Dy3FeGaS7 (P6_3) by r²SCAN → one-dimensional r.m.s. amplitude of vibration of dysprosium atoms at 298 K 0.093 Å, one-dimensional r.m.s. amplitude of vibration of iron atoms at 298 K 0.107 Å, one-dimensional r.m.s. amplitude of vibration of gallium atoms at 298 K 0.088 Å, one-dimensional r.m.s. amplitude of vibration of sulfur atoms at 298 K 0.090 Å
Ti2B3 (Cmcm) by r²SCAN → highest phonon frequency ω_max 883 cm⁻¹, phonon band centre 504 cm⁻¹, Debye temp. (from avg. phonon frequency) 966 K, maximum phonon gap 76 cm⁻¹, zero-point energy correction 93.6 meV atom⁻¹, heat capacity per unit mass at constant volume and 298 K 0.611 J/(g K)
tetragonal TiRh by r²SCAN (remark: has imaginary modes) → most negative phonon frequency -127 cm⁻¹, highest phonon frequency ω_max 322 cm⁻¹
Ca4LuO(BO3)3 (Cm) by r²SCAN (remark: signs depend on the cell's orientation) → r62 Pockels coefficient -1.36 pm/V, r21 Pockels coefficient -0.97 pm/V, r33 Pockels coefficient 0.93 pm/V, r11 Pockels coefficient 0.91 pm/V, r42 Pockels coefficient -0.89 pm/V, r31 Pockels coefficient 0.81 pm/V
Cu2Ru3O8 (C2/m) by r²SCAN → phonon band centre 367 cm⁻¹, Debye temp. (from avg. phonon frequency) 704 K, maximum phonon gap 97 cm⁻¹, zero-point energy correction 68.3 meV atom⁻¹, heat capacity per unit mass at constant volume and 298 K 0.440 J/(g K)
ZnCl2 (I-42d), at 300 K by r2SCAN+rVV10 → phonon frequency below which 50% of the heat is carried 37 cm⁻¹, phonon frequency below which 90% of the heat is carried 95 cm⁻¹
EuTiO3Cl (C2/m), at 300 K by r²SCAN → phonon frequency below which 50% of the heat is carried 58 cm⁻¹, phonon frequency below which 90% of the heat is carried 219 cm⁻¹
KBa2P5O15 (Pc) by r²SCAN → elastic stiffness constant C46 3.6 GPa